First-principles data

optB88-vdW//r2SCAN+rVV10 gives the reaction AcOH → C2H3O2* + H* (by C-H scission; AcOH = acetic acid) on Mo(110) (clean surface) (supercell area of 1.12 nm²) (remark: r2SCAN+rVV10 missed its lab check on barriers) an E$_{TS}$ relative to the separated reactants of -0.94 eV.
ωB97M-V//r2SCAN+rVV10 gives the reaction O-H* + MoO2Cl2 → O-MoO2Cl* + HCl at a full inhibitor layer of HCOOH (bound by HCOOH + OH* → CHO2* + H2O; 4.5 per nm²), less one molecule per cell, on amorphous Al2O3 with 7.2 OH per nm² (1.11 nm² cell) (remark: not checked against measurements; an unconfirmed saddle; one patch of a glass that a learned potential made; the slab has a lower form) an E$_{TS}$ relative to the separated reactants of 0.33 eV and an activation energy from the adsorbed state of 1.21 eV.